| crystal | symmetry | system | functional | remark | result |
|---|---|---|---|---|---|
| Ca4PtAg | C2/c | +1.6% biaxial strain parallel to (001) | PET-OMat-S (machine-learned potential) | - | elastic strain energy 2.508 meV per atom; average in-plane normal stress (+ tensile, − compressive) 0.808 GPa |
| barium hexafluoronickelate(IV) | R-3m | +4.5% biaxial strain parallel to (0001) | r2SCAN | - | elastic strain energy 14.08 meV per atom; average in-plane normal stress (+ tensile, − compressive) 3.722 GPa |
| hexagonal zinc telluride | P63mc | -1% strain applied along the [11-20] axis | PET-OMAD-S+D3(BJ) (machine-learned potential) | - | elastic strain energy 0.577 meV per atom; tension-positive uniaxial stress -0.682 GPa |
| rutile TaO2 | P42/mnm | -2.4% biaxial strain in the (110) plane | PET-MAD-S 1.6 (machine-learned potential) | - | elastic strain energy 28.00 meV per atom; average in-plane normal stress (+ tensile, − compressive) -17.46 GPa |
| Ti3Ni4Ge4 | Immm | +0.5% biaxial strain in the (001) plane | PET-OMat-S (machine-learned potential) | - | elastic strain energy 0.579 meV per atom; average in-plane normal stress (+ tensile, − compressive) 1.336 GPa |
| Al4ZrTi2O12 | R-3 | -3% uniaxial strain along [11-20] | PET-OMat-S (machine-learned potential) | - | elastic strain energy 7.975 meV per atom; tension-positive uniaxial stress -8.436 GPa |
| LiNbO3-type zinc metagermanate | R3c | -2.4% biaxial strain parallel to (11-20) | rigid-ion Morse (force field) | - | elastic strain energy 16.31 meV per atom; average in-plane normal stress (+ tensile, − compressive) -11.93 GPa |
| In4Ga2AlAs7 | C2 | +1.6% biaxial strain parallel to (001) | MACE-MPA-0 (machine-learned potential) | - | elastic strain energy 3.577 meV per atom; average in-plane normal stress (+ tensile, − compressive) 1.315 GPa |
| NbSe2Cl2 | - | two-dimensional (2D) nanosheet, uniaxial ΔL/L_0 = -2% along the in-plane direction orthogonal to a shortest lattice vector | PET-MAD-S 1.6 (machine-learned potential) | - | elastic strain energy 2.400 meV per atom; uniaxial membrane stress (negative in compression) -1.062 N/m |
| 6H-zinc monosulfide | P63mc | -2% biaxial strain parallel to (10-10) | Stillinger-Weber (force field) | - | elastic strain energy 5.704 meV per atom; average in-plane normal stress (+ tensile, − compressive) -2.530 GPa |
| WNi8 | I4/mmm | +1.2% uniaxial strain along [100] | PET-OMat-S (machine-learned potential) | - | elastic strain energy 1.249 meV per atom; tension-positive uniaxial stress 2.886 GPa |
| K2Fe2AlGaH12 | C2 | -1.5% biaxial strain in the (001) plane | PET-OMAD-S+D3(BJ) (machine-learned potential) | - | elastic strain energy 1.222 meV per atom; average in-plane normal stress (+ tensile, − compressive) -1.393 GPa |
| Ni2GeO4 | Fd-3m | -1.5% uniaxial strain along [110] | rigid-ion Morse (force field) | - | elastic strain energy 1.833 meV per atom; tension-positive uniaxial stress -3.894 GPa |
| cadmium(II) selenide | P42/mnm | +4.5% biaxial strain in (100), no Poisson relaxation | PBEsol | doubtful: two programs disagree under PBEsol | elastic strain energy 36.75 meV per atom |
| Rb2FeF5 | P4/mmm | -1.5% uniaxial strain along [001] | PBEsol | - | elastic strain energy 1.260 meV per atom; tension-positive uniaxial stress -1.411 GPa |
| ZrTi3Se12 | Cm | -0.5% strain applied along the [100] axis | r2SCAN+D3(BJ) | - | elastic strain energy 0.218 meV per atom; tension-positive uniaxial stress -0.496 GPa |
| Ti2Cr2CN3 | Cmm2 | +0.5% strain applied along the [001] axis | MACE-MPA-0 (machine-learned potential) | - | elastic strain energy 0.202 meV per atom; tension-positive uniaxial stress 1.441 GPa |
| YbMn2Ge2 | I4/mmm | +1.6% biaxial strain in (001), no Poisson relaxation | PET-OMat-S (machine-learned potential) | not the ground state | elastic strain energy 6.310 meV per atom; average in-plane normal stress (+ tensile, − compressive) 3.661 GPa |
| PdHF6 | C2/m | -0.75% biaxial strain in the (001) plane | r2SCAN+D3(BJ) | - | elastic strain energy 0.690 meV per atom; average in-plane normal stress (+ tensile, − compressive) -0.359 GPa |
| La4As2SSe2 | C2/m | -1% strain applied along the [010] axis | CHGNet 0.3.0 (machine-learned potential) | - | elastic strain energy 0.451 meV per atom; tension-positive uniaxial stress -0.478 GPa |
| TiCo6Ge6 | P6/mmm | -2.25% strain applied along the [0001] axis | PET-OMat-S (machine-learned potential) | - | elastic strain energy 7.430 meV per atom; tension-positive uniaxial stress -8.060 GPa |
| antiperovskite Ti3InN | - | under uniaxial strain of -2.4% in the [001] direction, other dimensions fixed | SevenNet-l3i5+D3(BJ) (machine-learned potential) | - | elastic strain energy 7.211 meV per atom; tension-positive uniaxial stress -6.771 GPa |
| ZrSnS4 | P-4m2 | -3% uniaxial strain along [001] | vdW-DF2 | - | elastic strain energy 2.965 meV per atom; tension-positive uniaxial stress -1.169 GPa |
| Sr4Ag3Sn | Pmm2 | +3% biaxial strain parallel to (001) | CHGNet 0.3.0 (machine-learned potential) | - | elastic strain energy 5.828 meV per atom; average in-plane normal stress (+ tensile, − compressive) 0.990 GPa |
| Lu2Cr2C3 | C2/m | +1.6% biaxial strain parallel to (100) | PET-MAD-S 1.6 (machine-learned potential) | - | elastic strain energy 3.232 meV per atom; average in-plane normal stress (+ tensile, − compressive) 2.372 GPa |
| FePt2Zn | P4/mmm | +1.2% biaxial strain parallel to (001) | MACE-MPA-0 (machine-learned potential) | - | elastic strain energy 2.962 meV per atom; average in-plane normal stress (+ tensile, − compressive) 2.690 GPa |
| Rh2Pd2SbAs | P4mm | +1% strain applied along the [110] axis | MACE-MPA-0 (machine-learned potential) | - | elastic strain energy 0.645 meV per atom; tension-positive uniaxial stress 1.193 GPa |
| CuAu-ordered copper indium disulfide | - | -0.8% biaxial strain parallel to (001) | rMS-RPBEl | - | elastic strain energy 0.802 meV per atom; average in-plane normal stress (+ tensile, − compressive) -0.801 GPa |
| MgScAl6 | P4/mmm | +1% biaxial strain in the (001) plane, other dimensions held | PET-OMAD-S (machine-learned potential) | - | elastic strain energy 1.651 meV per atom; average in-plane normal stress (+ tensile, − compressive) 1.525 GPa |
| BaSrCo4P8 | P4/mmm | +2% biaxial strain parallel to (001) | r2SCAN | doubtful | elastic strain energy 8.594 meV per atom |
| Sr2Pd4As3Pb | P-4m2 | -1.5% biaxial strain in the (110) plane | r2SCAN | doubtful | elastic strain energy 3.289 meV per atom |
| LaSO | Cmce | -1.2% biaxial strain parallel to (010) | PBEsol+D3(BJ) | - | elastic strain energy 2.944 meV per atom; average in-plane normal stress (+ tensile, − compressive) -2.181 GPa |